First-principles data

compound & system & theory & remark & parent-crystal ΔE vs. bulk monoclinic (P21/c) [meV per cation] \\
\hline
a free-standing (111) film of 5 cation layers cut from cubic P-43m ZrO2 & with 1 HF taken up on each face per 45 Å² cell & LDA on r2SCAN+rVV10 geometries & not checked against measurements & 65.1 \\
unsupported (011) nanosheet comprising 4 cationic layers of orthorhombic Pca21-Hf0.5Zr0.5O2 & polar axis: c, ordering: alternate Hf and Zr planes, adsorbates: none & PBEsol on r2SCAN+rVV10 geometries & not checked against measurements & 55.2 \\
unsupported (101) nanosheet comprising 8 cationic layers of orthorhombic Pca21-HfO2 & 3 HCl added per 36 Å² cell on each of the two surfaces, polar c axis, (+) and (−) faces those of the as-cut slab & PBEsol on r2SCAN+rVV10 geometries & not checked against measurements & 60.0 \\